DFT results

[PET-OMAD-S (machine-learned potential)] PtAlPb intermetallic (F-43m): isotropic aggregate V_P = 3.331 km s⁻¹, transverse elastic wave velocity in the polycrystal = 1.123 km s⁻¹, Debye temperature from elastic constants = 138.1 K
[PET-OMAD-S+D3(BJ) (machine-learned potential)] ClLaTe (P6_3mc): shear modulus (VRH average) = 28.58 GPa, Young's modulus (Voigt–Reuss–Hill average) = 72.22 GPa, stiffness matrix element C11 = 78.83 GPa, stiffness matrix element C12 = 18.55 GPa, stiffness matrix element C13 = 46.43 GPa, stiffness matrix element C33 = 97.66 GPa
[DFT (PBEsol)] Cu3In4 intermetallic (Cmmm): bulk modulus B = 80 GPa
[vdW-DF2] HMgNa2Sb (P4/mmm) (remark: without LO-TO splitting): maximum zone-center phonon frequency (no LO-TO splitting) = 854 1/cm
[r2SCAN meta-GGA] potassium rubidium scandium telluride KRb2Sc3Te6 (Cm): relative permittivity ε_r (electronic contribution, averaged over directions) = 6.905, long-wavelength index of refraction (isotropic average) = 2.628
[r2SCAN meta-GGA] C2H3HgClN (P2_1/m): density of electronic states g(E) within roughly 0.4 eV on either side of the Fermi level = 0.095 states/eV per atom
[r2SCAN meta-GGA] SScSeTl (P-6m2): directionally averaged hole effective mass (harmonic mean) = 0.313 m_e
[HSE06 hybrid DFT] cobalt rhodium arsenide CoRhAs2 (Pmn2_1): E_form = -0.36 eV/atom
[DFT (PBEsol)] Mg4PbSeTe4 (I4/mmm), pressure: 4 GPa: atomic volume = 24.6 Å³/atom
[DFT-LDA] Al2AsIn2Sb3 (P-4m2): atomic volume = 29.8 Å³/atom
[DFT (PBEsol)] Al2As3Ga5P4 (R3m): transverse elastic wave velocity in the polycrystal = 3.339 km s⁻¹, Debye temperature from elastic constants = 398.5 K
[TASK] barium zinc oxide Ba2ZnO3 (Immm), lattice fixed to that of Sr2ZnO3: theoretical minimum direct energy gap = 1.257 eV
[N12] BiF3Fr2H3Rb (Fmm2) (remark: doubtful: the cell and its end members may not have kept one structure): mixing energy relative to Fr2RbBiF6 and Fr2RbBiH6 in the Fm-3m structure = 8.085 meV/atom
[DFT-LDA] ordered Sn0.125Ge0.625Si0.25 (Cmm2): atomic volume = 22.5 Å³/atom
[r2SCAN meta-GGA] TiAu2Cd intermetallic (Fm-3m): E_form = -0.34 eV/atom
[DFT (PBEsol)] strontium lead copper arsenide SrPbCu2As2 (P-3m1): atomic volume = 21.2 Å³/atom